DFT results

the gas-phase reaction Cu(nacnac)(PEt3) → Cu(nacnac) + PEt3, nacnac: N,N'-dimethyl-2,4-pentanediiminato / a collision-limit estimate on ωB97M-V//PBE0-D3(BJ) (remark: not checked against measurements) / log10 of an upper bound on the high-pressure rate constant in s⁻¹ (200 °C) 3.1 / log10 of an upper bound on the high-pressure rate constant in s⁻¹ (300 °C) 5.9 / log10 of an upper bound on the high-pressure rate constant in s⁻¹ (400 °C) 7.9
reaction 2 MoOF4(g) + 3 HCHO(g) → Mo(s) + MoO2F2(g) + 3 CO(g) + 6 HF(g) / rev-vdW-DF2 (remark: this method missed its lab check, putting depositions too far uphill) / electronic reaction energy 3.32 eV / reaction free energy with each gas at 1 bar (200 °C) -0.14 eV / reaction free energy with each gas at 1 bar (300 °C) -0.83 eV / reaction free energy with each gas at 1 bar (400 °C) -1.52 eV
an isolated pair of neutral Mn and W atoms, lowest electronic state found / scalar-relativistic r2SCAN / energy of the next electron configuration found above the lowest (0.3 Å apart) 0.69 eV / energy of the next electron configuration found above the lowest (0.4 Å apart) 0.11 eV / energy of the next electron configuration found above the lowest (0.45 Å apart) 0.04 eV / energy of the next electron configuration found above the lowest (0.5 Å apart) 0.12 eV / energy of the next electron configuration found above the lowest (0.6 Å apart) 0.12 eV / energy of the next electron configuration found above the lowest (0.7 Å apart) 0.03 eV
W2OsB2 (Pnnm), r2SCAN structure, axes c < a < b / DFT-HSE06 / ballistic conductance per area (across the (001) plane) 0.620 ×10¹⁵ S/m² / ballistic conductance per area (across the (100) plane) 0.407 ×10¹⁵ S/m² / ballistic conductance per area (across the (010) plane) 0.476 ×10¹⁵ S/m² / ballistic conductance per area (across the (110) plane) 0.440 ×10¹⁵ S/m² / ballistic conductance per area (across the (101) plane) 0.586 ×10¹⁵ S/m² / ballistic conductance per area (across the (011) plane) 0.609 ×10¹⁵ S/m²
monoclinic HfO2 (P21/c), Ba on Hf's site, net spin 0 μB at charge 0 and 1 μB at charge -1 / DD-r2SCAN (remark: one charge is never the lowest (negative U)) / transition level above valence band (0/-1) 1.96 eV / transition level below conduction band (0/-1) 4.62 eV
amorphous indium gallium zinc oxide with an atomic ratio of In:Ga:Zn = 3:1:1, In atom (bonded to 6 O; 2.09 Å from the defect) at an O vacancy holding one H (charge +1; as H on metal; the missing O was bonded to 3 In; nearest metals In at 2.1 Å, In at 2.1 Å, In at 2.1 Å, Ga at 3.5 Å and In at 3.8 Å) / DFT-r2SCAN (remark: such values missed their lab check, which had only other elements; a learned potential made the glass) / quadrupole coupling C_Q of ¹¹⁵In 161 MHz / field-gradient asymmetry η 0.66
non-crystalline In-Ga oxide of metal composition In:Ga = 2:1, O atom (of a hydroxyl; neighbours Ga at 1.94 Å (which has 5 O), In at 2.33 Å (6 O), In at 2.62 Å (4 O); H at 1.012 Å; 1.01 Å from the defect) at interstitial H (charge -1; as a hydroxyl; nearest metals Ga at 2.4 Å, In at 2.5 Å, Ga at 2.6 Å, In at 2.6 Å and In at 2.7 Å) / LAK ΔSCF on r2SCAN geometries (remark: a learned potential made the glass; metals trap two of the electrons, and in HSE06 such forms are almost never as stable as charge +1; without the cell's charged background, about 0.2 eV higher per unit of positive charge) / core-level O 1s binding-energy shift (relative to its element's mean in the defect-free film) 0.56 eV
OSG (SiCOH) with two methyl groups per three Si atoms (modeled as Si₂₇C₁₈O₄₅H₅₄), reaction Si-CH3 + H2 → Si-H + CH4 of one molecule with one Si-CH3 bond, at one 1.83 Å bond picked for a low transition state, with the attacked Si bonded to 3 O and 1 C, and the leaving C to 3 H and 1 Si at angles of 110°, 111° and 113° to the bond / r2SCAN on r2SCAN+rVV10 geometries (remark: barely checked against measurements; the glass is a bond-switching model; other bonds change too; probably about 0.2 eV too low, to judge by coupled cluster on molecules) / transition-state energy (relative to the free gas and the empty glass) 2.91 eV / activation barrier (from the molecule's lowest state beside the bond) 2.87 eV
bond scission in a free IrH(PF₃) molecule to form IrH and PF₃ / ωB97M-V//ωB97X-D3(BJ) (remark: not checked against measurements; unsure, as CCSD(T) disagrees; includes a large, rough spin-orbit shift) / bond dissociation energy at 0 K 2.03 eV
sinoite (disilicon dinitride oxide), N-site vacancy, charge -1, atom: Si with 1 O at 1.68 Å, 2 N at 1.84 to 1.93 Å and 2 Si at 2.45 to 2.46 Å, 1.2 Å from the defect / HSE06 ΔSCF on r2SCAN geometries (remark: such values missed their lab check; the frozen core may make Si's shifts 10 to 20% too large) / core-level Si 2p binding-energy shift (relative to the perfect crystal) -1.43 eV
gas-phase reaction IrCl(PF3)2 → Ir(PF3)2 + Cl / CCSD(T)//PBE0-D3(BJ) (remark: not checked against measurements) / bond dissociation enthalpy at 298 K 430.8 kJ/mol
bare Ru(0001), N atom (bonded to 2 C and Mo) of intact adsorbed Mo(NMe2)4, coverage 0.99 per nm² / r2SCAN on r2SCAN+rVV10 geometries / Bader charge of N (ground state) -1.18 e
amorphous InGaZnO4 of low density (5.24 g/cm³), Zn atom (neighbours O at 1.84, 1.90 and 1.97 Å; nearest metal Ga at 3.14 Å; 2.07 Å from the defect) at an O vacancy (charge +1; the missing O was bonded to 2 Ga and 1 Zn; nearest metals Ga at 1.8 Å, Zn at 2.1 Å, Ga at 2.7 Å, Zn at 3.1 Å and Zn at 3.6 Å) / DFT-r2SCAN (remark: not checked against measurements; a learned potential made the glass; the isotropic part lacks core polarization; this form is never the stable one in HSE06) / isotropic ⁶⁷Zn hyperfine coupling 6.2 MHz / principal ⁶⁷Zn hyperfine value (smallest in size) 1.5 MHz / principal ⁶⁷Zn hyperfine value (middle in size) 3.2 MHz / principal ⁶⁷Zn hyperfine value (largest in size) 13.9 MHz
OH-terminated α-cristobalite SiO₂(101) (4.9 single silanols/nm²), etch step (*NH)(*O)2SiF + CH3F(g) → (*O)2SiF2···*NH(CH3) (CH3F adding across the Si-N back bond; NH in place of one of the site's O neighbours), 1.63 nm² cell / r2SCAN+rVV10 (remark: not checked against measurements) / adsorption energy before reaction (negative if bound) -0.36 eV / reaction energy (from the separated reactants to the product) -0.58 eV
isolated Cu adatom on Co(0001) under 1.5% biaxial tensile strain / RPBE (remark: the same calculation in r2SCAN+rVV10 missed its lab check on metal adatoms) / adsorption energy from the free atom (negative if bound) -2.526 eV
rutile TiO2 with 1 Be for Ti and 1 O vacancy in 16 formula units, lowest arrangement found, stress-free, space group P1, the ideal rutile cell's axes a ≤ b / PBEsol on r2SCAN+rVV10 geometries (remark: this method missed its lab check; the rutile cell is partly reconstructed; the rutile cell can't hold a distortion that may lower it) / optical permittivity along a 6.47 / optical permittivity along b 6.51 / optical permittivity along c 7.69